Calculated properties

1. amorphous In-Ga-O with In:Ga = 1:2, O atom (bonded to 1 In and 2 Ga; 3.44 Å from the defect) at interstitial H (charge +1; as a hydroxyl; nearest metals Ga at 2.4 Å, Ga at 2.4 Å, Ga at 3.0 Å, Ga at 3.1 Å and In at 3.4 Å): HSE06 on r2SCAN geometries (remark: such values missed their lab check; a learned potential made the glass) ¹⁷O NMR quadrupolar coupling parameter C_Q -5.26 MHz
2. In2O3 in the amorphous phase, O atom (bonded to 4 In at 2.14 to 2.27 Å), quenched structure 6, no defects: HSE06 on r2SCAN geometries (remark: such values missed their lab check; a learned potential made the glass) ¹⁷O NMR quadrupolar coupling parameter C_Q -1.47 MHz
3. amorphous Ga-Zn-O with Ga:Zn = 5:1, O atom (bonded to 3 Ga; 3.02 Å from the defect) (the higher in coupling of 2 such) at an O vacancy with one H 2.0 Å away (charge -1; as H on metal; the missing O was bonded to 3 Ga; the metals nearest to the vacant site are Ga at 1.2 Å, Ga at 1.5 Å, Ga at 2.9 Å, Ga at 3.3 Å and Ga at 3.5 Å): DFT-r2SCAN (remark: such values missed their lab check; a learned potential made the glass; metals trap two of the electrons; includes a lasting rearrangement of the glass) ¹⁷O NMR quadrupolar coupling parameter C_Q 6.11 MHz, quadrupolar asymmetry parameter η_Q 0.15
4. a-In–Ga–Zn–O with cation ratio In:Ga:Zn = 1:2:1, O atom (bonded to 1 In and 2 Ga; 3.01 Å from the defect) at an O vacancy holding two H (charge +2; as one H on metal and a hydroxyl; the missing O was bonded to 1 In, 1 Ga and 1 Zn; nearest metals Zn at 1.9 Å, Ga at 2.1 Å, In at 2.9 Å, Ga at 3.3 Å and Ga at 3.3 Å): LAK on r2SCAN geometries (remark: such values missed their lab check; a learned potential made the glass) ¹⁷O NMR quadrupolar coupling parameter C_Q 5.78 MHz
5. amorphous In-Zn-O with In:Zn = 1:2, O atom (bonded to 2 In and 2 Zn; 3.61 Å from the defect) at an O vacancy (charge +2; the missing O was bonded to 4 Zn; nearest metals Zn at 2.0 Å, Zn at 2.4 Å, Zn at 2.8 Å, Zn at 2.8 Å and Zn at 3.1 Å): DFT-r2SCAN (remark: such values missed their lab check; a learned potential made the glass; includes a lasting rearrangement of the glass) ¹⁷O NMR quadrupolar coupling parameter C_Q 3.25 MHz, quadrupolar asymmetry parameter η_Q 0.61
6. Ga2O3 in the amorphous phase, O atom (bonded to 3 Ga; 2.48 Å from the defect) at an O vacancy (charge +2; the missing O was bonded to 3 Ga; nearest metals Ga at 2.1 Å, Ga at 2.1 Å, Ga at 2.2 Å, Ga at 3.1 Å and Ga at 3.1 Å): HSE06 on r2SCAN geometries (remark: such values missed their lab check; a learned potential made the glass) ¹⁷O NMR quadrupolar coupling parameter C_Q 6.01 MHz
7. amorphous In-Zn-O with In:Zn = 5:1, O atom (bonded to 4 In; 2.78 Å from the defect) at an O vacancy holding two H (charge 0; as two H on metals; the missing O was bonded to 2 In and 1 Zn; nearest metals Zn at 2.0 Å, In at 2.2 Å, In at 2.5 Å, Zn at 2.7 Å and In at 3.5 Å): LAK on r2SCAN geometries (remark: such values missed their lab check; a learned potential made the glass; includes a lasting rearrangement of the glass) ¹⁷O NMR quadrupolar coupling parameter C_Q 1.99 MHz
8. amorphous In-Ga-O with In:Ga = 3:1, O atom (bonded to 3 In at 2.05 to 2.13 Å), quenched structure 8, no defects: DFT-r2SCAN (remark: such values missed their lab check; a learned potential made the glass) ¹⁷O NMR quadrupolar coupling parameter C_Q 5.34 MHz, quadrupolar asymmetry parameter η_Q 0.49
9. amorphous In-Ga-Zn oxide (In:Ga:Zn = 1:1:2), O atom (bonded to 1 Ga and 3 Zn; 2.78 Å from the defect) at interstitial H (charge -1; as H on metal; nearest metals Zn at 1.8 Å, Zn at 1.8 Å, Zn at 2.5 Å, Zn at 2.7 Å and In at 3.0 Å): DFT-r2SCAN (remark: such values missed their lab check; a learned potential made the glass; usually not the lowest form at this charge) ¹⁷O NMR quadrupolar coupling parameter C_Q -2.73 MHz, quadrupolar asymmetry parameter η_Q 0.05
10. a-In–Ga–Zn–O with cation ratio In:Ga:Zn = 4:1:1, O atom (bonded to 2 In and 1 Ga; 3.20 Å from the defect) at an O vacancy (charge 0; the missing O was bonded to 3 In; nearest metals In at 1.7 Å, In at 2.1 Å, In at 2.5 Å, In at 3.1 Å and In at 3.1 Å): LAK on r2SCAN geometries (remark: such values missed their lab check; a learned potential made the glass; it may ionize in a larger cell) ¹⁷O NMR quadrupolar coupling parameter C_Q 4.27 MHz
11. low-density a-InGaZnO4 (ρ = 4.75 g/cm³), O atom (bonded to 1 In, 1 Ga and 1 Zn; 3.92 Å from the defect) at interstitial H (charge +1; as a hydroxyl; nearest metals Ga at 2.4 Å, Zn at 2.6 Å, In at 2.7 Å, Ga at 3.2 Å and Zn at 3.3 Å): DFT-r2SCAN (remark: such values missed their lab check; a learned potential made the glass; includes a lasting rearrangement of the glass) ¹⁷O NMR quadrupolar coupling parameter C_Q 5.47 MHz, quadrupolar asymmetry parameter η_Q 0.64
12. amorphous In-Ga-O with In:Ga = 2:1, O atom (bonded to 1 In and 2 Ga; 3.55 Å from the defect) at an O vacancy (charge +2; the missing O was bonded to 2 In and 1 Ga; nearest metals Ga at 2.0 Å, In at 2.3 Å, In at 2.5 Å, Ga at 2.7 Å and In at 3.0 Å): HSE06 on r2SCAN geometries (remark: such values missed their lab check; a learned potential made the glass) ¹⁷O NMR quadrupolar coupling parameter C_Q 4.56 MHz